Calculated properties

r2SCAN run on CdNaSb in Pnma finished: net magnetization = 0.00 μB/atom
PBEsol+U run on Mg4FeO5 in I4/m finished: static relative permittivity = 11.7
r2SCAN+U+rVV10 run on (210)-oriented CuCOPF6 surface in P213 finished: E_surf = 0.10 J/m²
Boltzmann transport with scattering in proportion to the density of states (r2SCAN's bands fitted to HSE06's, with spin-orbit coupling) run on CdAs2 in I4122, temperature: 900, bands: hse06 finished: undoped Seebeck coefficient at 900 K (scattering rate proportional to the DOS) = -517 μV K⁻¹
r2SCAN+U run on Mn2O3 in R-3 finished: net magnetization = 0.00 μB/atom
r2SCAN, intrinsic part, bands filled at 300 K run on Pt2Cu in P63/mmc finished: r2SCAN SHC = 1284 ħ/e S/cm, σSH (r2SCAN, spin ∥ spin current) = 279 ħ/e S/cm
r2SCAN run on YNbB4 in Pbam, (041) surface finished: E_surf = 2.22 J/m²
Boltzmann equation in the hybrid HSE06 run on B2O3 in Aea2, temperature: 300 finished: mean phonon thermal conductivity at 300 K from Boltzmann transport with the HSE06 hybrid functional = 69.66 W/m·K, smallest eigenvalue of the HSE06 κl tensor at 300 K = 63.9 W/m·K, κL,max/κL,min at 300 K (HSE06, BTE) = 1.14, average phonon linewidth-to-frequency ratio at 300 K from the Boltzmann transport equation with HSE06 = 0.51 %, proportion of lattice thermal conductivity due to interband phonon tunnelling at 300 K (Boltzmann transport, HSE06) = 0.48 % [lab value: B2O3 (amorphous): thermal conductivity = 0.52 W/(m K) (298 K, hot-wire)]
HSE06 run on Ta2VWSe6 in P6322 finished: theoretical bandgap = 1.13 eV
r2SCAN+rVV10 run on (011)-oriented Cu2BaO4 surface in Fmmm finished: E_surf = 0.66 J/m²
r2SCAN+rVV10 run on Mo3V2O14 in P3 finished: mass density = 3.52 g/cm^3, energy above the convex hull of competing phases = 62 meV/atom, cohesion energy = 5.75 eV per atom
r2SCAN+rVV10 run on BeCd4Se5 in I-4 finished: cell volume per atom = 25.6 Å3/atom